First-principles data

* InGaZnO4 in a low-density amorphous state at 5.24 g/cm³, O atom (neighbours Ga at 1.87 Å (which has 4 O), In at 2.03 Å (5 O), In at 2.19 Å (5 O); 2.39 Å from the defect) at an O vacancy (charge +2; the missing O was bonded to 1 In and 2 Zn; nearest metals Zn at 2.2 Å, In at 2.4 Å, Zn at 3.0 Å, Ga at 3.1 Å and Ga at 3.2 Å), 1 eV broadening, energy scale calibrated to ZnO's measured peak: LAK with a full core hole on r²SCAN geometries (remark: not checked against measurements; a learned potential made the glass) peak cross-section of the O K-edge absorption (1st of 4 peaks) 0.33 Mb, peak cross-section of the O K-edge absorption (2nd of 4 peaks) 0.72 Mb, peak cross-section of the O K-edge absorption (3rd of 4 peaks) 0.65 Mb, peak cross-section of the O K-edge absorption (4th of 4 peaks) 0.80 Mb
* non-crystalline In–Ga–Zn oxide with [In]:[Ga]:[Zn] = 1:4:1, O atom (neighbours Ga at 1.82 Å (which has 4 O), Ga at 1.85 Å (4 O)), defect-free, quenched sample 6, 1 eV broadening, energy scale calibrated to ZnO's measured peak: r²SCAN with a full core hole (remark: not checked against measurements; a learned potential made the glass) peak cross-section of the O K-edge absorption (1st of 2 peaks) 1.32 Mb, peak cross-section of the O K-edge absorption (2nd of 2 peaks) 0.50 Mb
* amorphous In-Ga-Zn oxide (In:Ga:Zn = 2:3:1), O atom (neighbours Ga at 1.85 Å (which has 4 O), In at 2.09 Å (5 O), In at 2.14 Å (5 O)), defect-free, quenched sample 7, 1 eV broadening, energy scale calibrated to ZnO's measured peak: LAK with a full core hole on r²SCAN geometries (remark: not checked against measurements; a learned potential made the glass) peak cross-section of the O K-edge absorption (1st of 5 peaks) 0.90 Mb, peak cross-section of the O K-edge absorption (2nd of 5 peaks) 0.67 Mb, peak cross-section of the O K-edge absorption (3rd of 5 peaks) 0.73 Mb, peak cross-section of the O K-edge absorption (4th of 5 peaks) 0.43 Mb, peak cross-section of the O K-edge absorption (5th of 5 peaks) 0.39 Mb
* amorphous Ga-Zn oxide (Ga:Zn = 1:2), O atom (of a hydroxyl; neighbours Zn at 1.97 Å (which has 4 O), Zn at 2.07 Å (4 O), Zn at 2.08 Å (4 O); H at 0.973 Å; 0.97 Å from the defect) at interstitial H (charge +1; as a hydroxyl; nearest metals Zn at 2.5 Å, Zn at 2.5 Å, Zn at 2.5 Å, Zn at 2.8 Å and Zn at 2.8 Å), 1 eV broadening, energy scale calibrated to ZnO's measured peak: r²SCAN with half a core hole (remark: not checked against measurements; a learned potential made the glass) peak cross-section of the O K-edge absorption (1st of 3 peaks) 1.33 Mb, peak cross-section of the O K-edge absorption (2nd of 3 peaks) 1.49 Mb, peak cross-section of the O K-edge absorption (3rd of 3 peaks) 0.56 Mb
* amorphous indium zinc oxide with an atomic In:Zn ratio of 2:1, O atom (neighbours In at 2.09 Å (which has 5 O), In at 2.10 Å (5 O), Zn at 2.11 Å (5 O), In at 2.20 Å (5 O)), defect-free, quenched sample 3, 1 eV broadening, energy scale calibrated to ZnO's measured peak: r²SCAN with a full core hole (remark: not checked against measurements; a learned potential made the glass) peak cross-section of the O K-edge absorption (1st of 3 peaks) 0.91 Mb, peak cross-section of the O K-edge absorption (2nd of 3 peaks) 1.11 Mb, peak cross-section of the O K-edge absorption (3rd of 3 peaks) 0.42 Mb
* amorphous indium gallium oxide with an atomic In:Ga ratio of 2:1, O atom (neighbours Ga at 1.86 Å (which has 4 O), Ga at 2.08 Å (4 O), In at 2.13 Å (5 O), In at 2.47 Å (6 O); 2.46 Å from the defect) at an O vacancy (charge 0; the missing O was bonded to 1 In and 2 Ga; nearest metals In at 1.8 Å, Ga at 1.8 Å, Ga at 2.7 Å, Ga at 3.0 Å and In at 3.6 Å), 1 eV broadening, energy scale calibrated to ZnO's measured peak: r²SCAN with a full core hole (remark: not checked against measurements; a learned potential made the glass; the structure isn't a minimum in HSE06; it may ionize in a larger cell) peak cross-section of the O K-edge absorption (1st of 3 peaks) 1.00 Mb, peak cross-section of the O K-edge absorption (2nd of 3 peaks) 0.82 Mb, peak cross-section of the O K-edge absorption (3rd of 3 peaks) 0.85 Mb
* amorphous indium gallium oxide with an atomic In:Ga ratio of 3:1, O atom (of a hydroxyl; neighbours Ga at 1.94 Å (which has 4 O), In at 2.29 Å (5 O), In at 2.35 Å (6 O); H at 0.978 Å; 0.98 Å from the defect) at interstitial H (charge +1; as a hydroxyl; nearest metals Ga at 2.4 Å, In at 2.6 Å, In at 2.7 Å, In at 3.4 Å and In at 3.6 Å), 1 eV broadening, energy scale calibrated to ZnO's measured peak: r²SCAN with half a core hole (remark: not checked against measurements; a learned potential made the glass) peak cross-section of the O K-edge absorption (1st of 3 peaks) 1.50 Mb, peak cross-section of the O K-edge absorption (2nd of 3 peaks) 1.21 Mb, peak cross-section of the O K-edge absorption (3rd of 3 peaks) 0.64 Mb
* amorphous indium zinc oxide with an atomic In:Zn ratio of 5:1, O atom (neighbours In at 2.12 Å (which has 6 O), In at 2.15 Å (5 O), In at 2.18 Å (6 O)), defect-free, quenched sample 1, 1 eV broadening, energy scale calibrated to ZnO's measured peak: r²SCAN with half a core hole (remark: not checked against measurements; a learned potential made the glass) peak cross-section of the O K-edge absorption (1st of 2 peaks) 1.23 Mb, peak cross-section of the O K-edge absorption (2nd of 2 peaks) 0.80 Mb
* non-crystalline In–Ga–Zn oxide with [In]:[Ga]:[Zn] = 2:1:3, O atom (neighbours Zn at 1.93 Å (which has 5 O), Zn at 2.02 Å (4 O), Zn at 2.09 Å (5 O), In at 2.17 Å (6 O)), defect-free, quenched sample 4, 1 eV broadening, energy scale calibrated to ZnO's measured peak: LAK with a full core hole on r²SCAN geometries (remark: not checked against measurements; a learned potential made the glass) peak cross-section of the O K-edge absorption (1st of 3 peaks) 1.00 Mb, peak cross-section of the O K-edge absorption (2nd of 3 peaks) 1.09 Mb, peak cross-section of the O K-edge absorption (3rd of 3 peaks) 0.36 Mb
* non-crystalline In–Ga–Zn oxide with [In]:[Ga]:[Zn] = 1:2:1, O atom (neighbours Ga at 1.84 Å (which has 4 O), Zn at 1.93 Å (4 O), Zn at 1.96 Å (4 O)), defect-free, quenched sample 8, 1 eV broadening, energy scale calibrated to ZnO's measured peak: LAK with a full core hole on r²SCAN geometries (remark: not checked against measurements; a learned potential made the glass) peak cross-section of the O K-edge absorption (1st of 3 peaks) 1.12 Mb, peak cross-section of the O K-edge absorption (2nd of 3 peaks) 0.88 Mb, peak cross-section of the O K-edge absorption (3rd of 3 peaks) 0.44 Mb
* non-crystalline In–Ga–Zn oxide with [In]:[Ga]:[Zn] = 3:2:1, O atom (neighbours In at 2.10 Å (which has 6 O), Ga at 2.13 Å (5 O), In at 2.17 Å (6 O), In at 2.18 Å (5 O)), defect-free, quenched sample 3, 1 eV broadening, energy scale calibrated to ZnO's measured peak: r²SCAN with half a core hole (remark: not checked against measurements; a learned potential made the glass) peak cross-section of the O K-edge absorption (1st of 2 peaks) 1.21 Mb, peak cross-section of the O K-edge absorption (2nd of 2 peaks) 1.13 Mb
* amorphous indium zinc oxide with an atomic In:Zn ratio of 1:2, O atom (neighbours Zn at 1.92 Å (which has 4 O), In at 2.08 Å (5 O), Zn at 2.14 Å (4 O), In at 2.20 Å (6 O)), defect-free, quenched sample 2, 1 eV broadening, energy scale calibrated to ZnO's measured peak: r²SCAN with half a core hole (remark: not checked against measurements; a learned potential made the glass) peak cross-section of the O K-edge absorption (1st of 4 peaks) 1.00 Mb, peak cross-section of the O K-edge absorption (2nd of 4 peaks) 0.94 Mb, peak cross-section of the O K-edge absorption (3rd of 4 peaks) 0.84 Mb, peak cross-section of the O K-edge absorption (4th of 4 peaks) 0.71 Mb
* amorphous gallium zinc oxide with an atomic Ga:Zn ratio of 5:1, O atom (neighbours Ga at 1.87 Å (which has 4 O), Ga at 1.88 Å (5 O), Ga at 1.89 Å (4 O); 2.45 Å from the defect) at an O vacancy (charge 0; the missing O was bonded to 2 Ga and 1 Zn; nearest metals Ga at 1.3 Å, Zn at 1.8 Å, Ga at 2.4 Å, Ga at 2.9 Å and Zn at 3.5 Å), 1 eV broadening, energy scale calibrated to ZnO's measured peak: r²SCAN with half a core hole (remark: not checked against measurements; a learned potential made the glass) peak cross-section of the O K-edge absorption (1st of 2 peaks) 1.31 Mb, peak cross-section of the O K-edge absorption (2nd of 2 peaks) 1.03 Mb
* non-crystalline In–Ga–Zn oxide with [In]:[Ga]:[Zn] = 1:1:4, O atom (neighbours Ga at 1.85 Å (which has 4 O), Zn at 1.89 Å (4 O), Zn at 1.92 Å (4 O)), defect-free, quenched sample 5, 1 eV broadening, energy scale calibrated to ZnO's measured peak: LAK with a full core hole on r²SCAN geometries (remark: not checked against measurements; a learned potential made the glass) peak cross-section of the O K-edge absorption (1st of 3 peaks) 1.10 Mb, peak cross-section of the O K-edge absorption (2nd of 3 peaks) 0.43 Mb, peak cross-section of the O K-edge absorption (3rd of 3 peaks) 0.46 Mb
* amorphous indium zinc oxide with an atomic In:Zn ratio of 1:5, O atom (of a hydroxyl; neighbours Zn at 1.99 Å (which has 4 O), Zn at 2.07 Å (4 O), In at 2.17 Å (5 O); H at 1.022 Å; 1.02 Å from the defect) at interstitial H (charge +1; as a hydroxyl; nearest metals Zn at 2.4 Å, Zn at 2.5 Å, Zn at 2.5 Å, Zn at 2.6 Å and In at 2.7 Å), 1 eV broadening, energy scale calibrated to ZnO's measured peak: LAK with a full core hole on r²SCAN geometries (remark: not checked against measurements; a learned potential made the glass) peak cross-section of the O K-edge absorption (1st of 3 peaks) 0.87 Mb, peak cross-section of the O K-edge absorption (2nd of 3 peaks) 1.56 Mb, peak cross-section of the O K-edge absorption (3rd of 3 peaks) 0.50 Mb
* amorphous gallium zinc oxide with an atomic Ga:Zn ratio of 2:1, O atom (neighbours Ga at 1.87 Å (which has 4 O), Ga at 1.87 Å (4 O), Zn at 1.92 Å (4 O); 3.9 Å from the defect) at an O vacancy (charge 0; the missing O was bonded to 3 Ga; nearest metals Ga at 1.4 Å, Ga at 2.2 Å, Ga at 2.8 Å, Zn at 3.3 Å and Ga at 3.3 Å), 1 eV broadening, energy scale calibrated to ZnO's measured peak: r²SCAN with half a core hole (remark: not checked against measurements; a learned potential made the glass) peak cross-section of the O K-edge absorption (1st of 5 peaks) 1.06 Mb, peak cross-section of the O K-edge absorption (2nd of 5 peaks) 1.05 Mb, peak cross-section of the O K-edge absorption (3rd of 5 peaks) 0.76 Mb, peak cross-section of the O K-edge absorption (4th of 5 peaks) 0.77 Mb, peak cross-section of the O K-edge absorption (5th of 5 peaks) 0.68 Mb
* non-crystalline In–Ga–Zn oxide with [In]:[Ga]:[Zn] = 3:1:2, O atom (neighbours Ga at 1.88 Å (which has 4 O), In at 2.08 Å (5 O), Zn at 2.16 Å (4 O), In at 2.28 Å (6 O); 2.06 Å from the defect) at an O vacancy (charge +2; the missing O was bonded to 1 In, 1 Ga and 1 Zn; nearest metals Zn at 1.8 Å, Ga at 2.0 Å, In at 2.6 Å, In at 3.3 Å and In at 3.4 Å), 1 eV broadening, energy scale calibrated to ZnO's measured peak: LAK with a full core hole on r²SCAN geometries (remark: not checked against measurements; a learned potential made the glass; the structure isn't a minimum in HSE06) peak cross-section of the O K-edge absorption (1st of 3 peaks) 1.02 Mb, peak cross-section of the O K-edge absorption (2nd of 3 peaks) 0.64 Mb, peak cross-section of the O K-edge absorption (3rd of 3 peaks) 0.76 Mb
* amorphous In-Ga-Zn oxide (In:Ga:Zn = 1:3:2), O atom (neighbours Ga at 1.84 Å (which has 4 O), Zn at 1.93 Å (4 O), In at 2.15 Å (5 O)), defect-free, quenched sample 6, 1 eV broadening, energy scale calibrated to ZnO's measured peak: r²SCAN with a full core hole (remark: not checked against measurements; a learned potential made the glass) peak cross-section of the O K-edge absorption (1st of 3 peaks) 1.03 Mb, peak cross-section of the O K-edge absorption (2nd of 3 peaks) 0.61 Mb, peak cross-section of the O K-edge absorption (3rd of 3 peaks) 0.38 Mb
* non-crystalline In–Ga–Zn oxide with [In]:[Ga]:[Zn] = 1:1:2, O atom (neighbours Zn at 1.92 Å (which has 4 O), Zn at 2.01 Å (3 O), Zn at 2.07 Å (4 O), Zn at 2.13 Å (4 O); 2.49 Å from the defect) at an O vacancy (charge 0; the missing O was bonded to 1 In and 3 Zn; nearest metals In at 1.6 Å, Zn at 1.8 Å, Zn at 2.3 Å, Zn at 2.4 Å and Ga at 3.6 Å), 1 eV broadening, energy scale calibrated to ZnO's measured peak: r²SCAN with half a core hole (remark: not checked against measurements; a learned potential made the glass) peak cross-section of the O K-edge absorption (1st of 4 peaks) 1.34 Mb, peak cross-section of the O K-edge absorption (2nd of 4 peaks) 0.84 Mb, peak cross-section of the O K-edge absorption (3rd of 4 peaks) 0.66 Mb, peak cross-section of the O K-edge absorption (4th of 4 peaks) 0.51 Mb
* amorphous In-Ga oxide (In:Ga = 1:2), O atom (of a hydroxyl; neighbours Ga at 2.08 Å (which has 5 O), Ga at 2.13 Å (5 O), In at 2.20 Å (6 O); H at 1.000 Å; 1.0 Å from the defect) at interstitial H (charge +1; as a hydroxyl; nearest metals In at 2.5 Å, In at 2.5 Å, In at 2.7 Å, Ga at 2.7 Å and Ga at 2.7 Å), 1 eV broadening, energy scale calibrated to ZnO's measured peak: r²SCAN with a full core hole (remark: not checked against measurements; a learned potential made the glass) peak cross-section of the O K-edge absorption (1st of 2 peaks) 0.96 Mb, peak cross-section of the O K-edge absorption (2nd of 2 peaks) 1.50 Mb
* amorphous indium gallium oxide with an atomic In:Ga ratio of 1:1, O atom (neighbours Ga at 1.96 Å (which has 5 O), In at 2.11 Å (6 O), In at 2.19 Å (6 O), In at 2.27 Å (5 O); 2.09 Å from the defect) at an O vacancy (charge 0; the missing O was bonded to 2 In and 2 Ga; nearest metals Ga at 1.3 Å, In at 1.9 Å, In at 2.2 Å, Ga at 2.6 Å and Ga at 3.6 Å), 1 eV broadening, energy scale calibrated to ZnO's measured peak: r²SCAN with a full core hole (remark: not checked against measurements; a learned potential made the glass) peak cross-section of the O K-edge absorption (1st of 3 peaks) 0.89 Mb, peak cross-section of the O K-edge absorption (2nd of 3 peaks) 0.82 Mb, peak cross-section of the O K-edge absorption (3rd of 3 peaks) 0.70 Mb
* non-crystalline In–Ga–Zn oxide with [In]:[Ga]:[Zn] = 10:1:1, O atom (neighbours In at 2.13 Å (which has 6 O), In at 2.16 Å (6 O), In at 2.28 Å (6 O), In at 2.30 Å (6 O)), defect-free, quenched sample 6, 1 eV broadening, energy scale calibrated to ZnO's measured peak: r²SCAN with a full core hole (remark: not checked against measurements; a learned potential made the glass) peak cross-section of the O K-edge absorption (1st of 3 peaks) 1.03 Mb, peak cross-section of the O K-edge absorption (2nd of 3 peaks) 0.75 Mb, peak cross-section of the O K-edge absorption (3rd of 3 peaks) 0.75 Mb
* amorphous gallium zinc oxide with an atomic Ga:Zn ratio of 1:1, O atom (neighbours Ga at 1.86 Å (which has 4 O), Ga at 1.86 Å (4 O), Ga at 1.89 Å (4 O)), defect-free, quenched sample 1, 1 eV broadening, energy scale calibrated to ZnO's measured peak: r²SCAN with a full core hole (remark: not checked against measurements; a learned potential made the glass) peak cross-section of the O K-edge absorption (1st of 3 peaks) 1.17 Mb, peak cross-section of the O K-edge absorption (2nd of 3 peaks) 1.15 Mb, peak cross-section of the O K-edge absorption (3rd of 3 peaks) 0.42 Mb
* amorphous gallium zinc oxide with an atomic Ga:Zn ratio of 1:5, O atom (neighbours Ga at 1.87 Å (which has 4 O), Zn at 1.96 Å (4 O), Zn at 2.02 Å (3 O), Zn at 2.26 Å (4 O); 2.62 Å from the defect) at an O vacancy (charge 0; the missing O was bonded to 1 Ga and 2 Zn; nearest metals Ga at 1.5 Å, Zn at 1.5 Å, Zn at 1.8 Å, Ga at 3.1 Å and Zn at 3.2 Å), 1 eV broadening, energy scale calibrated to ZnO's measured peak: r²SCAN with a full core hole (remark: not checked against measurements; a learned potential made the glass) peak cross-section of the O K-edge absorption (1st of 2 peaks) 1.13 Mb, peak cross-section of the O K-edge absorption (2nd of 2 peaks) 0.52 Mb
* amorphous Ga2O3, O atom (neighbours Ga at 1.85 Å (which has 4 O), Ga at 1.87 Å (4 O), Ga at 1.95 Å (5 O); 3.12 Å from the defect) at an O vacancy (charge 0; the missing O was bonded to 3 Ga; nearest metals Ga at 1.6 Å, Ga at 1.7 Å, Ga at 1.8 Å, Ga at 3.2 Å and Ga at 3.4 Å), 1 eV broadening, energy scale calibrated to ZnO's measured peak: r²SCAN with a full core hole (remark: not checked against measurements; a learned potential made the glass) peak cross-section of the O K-edge absorption (1st of 4 peaks) 1.09 Mb, peak cross-section of the O K-edge absorption (2nd of 4 peaks) 0.76 Mb, peak cross-section of the O K-edge absorption (3rd of 4 peaks) 0.98 Mb, peak cross-section of the O K-edge absorption (4th of 4 peaks) 0.45 Mb
* non-crystalline In–Ga–Zn oxide with [In]:[Ga]:[Zn] = 1:3:6, O atom (neighbours Ga at 1.83 Å (which has 4 O), Ga at 1.85 Å (4 O), Zn at 2.36 Å (5 O)), defect-free, quenched sample 5, 1 eV broadening, energy scale calibrated to ZnO's measured peak: r²SCAN with half a core hole (remark: not checked against measurements; a learned potential made the glass) peak cross-section of the O K-edge absorption (1st of 4 peaks) 1.24 Mb, peak cross-section of the O K-edge absorption (2nd of 4 peaks) 1.25 Mb, peak cross-section of the O K-edge absorption (3rd of 4 peaks) 0.66 Mb, peak cross-section of the O K-edge absorption (4th of 4 peaks) 0.47 Mb
* amorphous In-Ga-Zn oxide (In:Ga:Zn = 2:1:2), O atom (neighbours Zn at 2.04 Å (which has 5 O), Zn at 2.04 Å (5 O), In at 2.11 Å (5 O), In at 2.13 Å (6 O)), defect-free, quenched sample 5, 1 eV broadening, energy scale calibrated to ZnO's measured peak: r²SCAN with a full core hole (remark: not checked against measurements; a learned potential made the glass) peak cross-section of the O K-edge absorption (1st of 4 peaks) 0.87 Mb, peak cross-section of the O K-edge absorption (2nd of 4 peaks) 1.14 Mb, peak cross-section of the O K-edge absorption (3rd of 4 peaks) 0.63 Mb, peak cross-section of the O K-edge absorption (4th of 4 peaks) 0.43 Mb
* amorphous indium zinc oxide with an atomic In:Zn ratio of 1:1, mean spectrum of 8 random O atoms, defect-free, quenched sample 7, 1 eV broadening, energy scale calibrated to ZnO's measured peak: r²SCAN with half a core hole (remark: not checked against measurements; a learned potential made the glass) peak cross-section of the O K-edge absorption (1st of 2 peaks) 0.88 Mb, peak cross-section of the O K-edge absorption (2nd of 2 peaks) 0.92 Mb
* non-crystalline In–Ga–Zn oxide with [In]:[Ga]:[Zn] = 5:1:3, O atom (neighbours Zn at 1.93 Å (which has 4 O), Zn at 1.97 Å (4 O), Zn at 1.98 Å (4 O), In at 2.40 Å (5 O); 3.06 Å from the defect) at an O vacancy (charge 0; the missing O was bonded to 3 In and 1 Zn; nearest metals Zn at 1.7 Å, In at 2.0 Å, In at 2.2 Å, In at 2.8 Å and Zn at 3.0 Å), 1 eV broadening, energy scale calibrated to ZnO's measured peak: LAK with a full core hole on r²SCAN geometries (remark: not checked against measurements; a learned potential made the glass; it may ionize in a larger cell) peak cross-section of the O K-edge absorption (1st of 4 peaks) 0.86 Mb, peak cross-section of the O K-edge absorption (2nd of 4 peaks) 0.72 Mb, peak cross-section of the O K-edge absorption (3rd of 4 peaks) 0.60 Mb, peak cross-section of the O K-edge absorption (4th of 4 peaks) 0.40 Mb
* non-crystalline In–Ga–Zn oxide with [In]:[Ga]:[Zn] = 2:2:1, O atom (neighbours Zn at 1.96 Å (which has 4 O), Zn at 1.97 Å (4 O), In at 2.18 Å (6 O), In at 2.23 Å (5 O)), defect-free, quenched sample 5, 1 eV broadening, energy scale calibrated to ZnO's measured peak: r²SCAN with half a core hole (remark: not checked against measurements; a learned potential made the glass) peak cross-section of the O K-edge absorption (1st of 2 peaks) 0.98 Mb, peak cross-section of the O K-edge absorption (2nd of 2 peaks) 1.10 Mb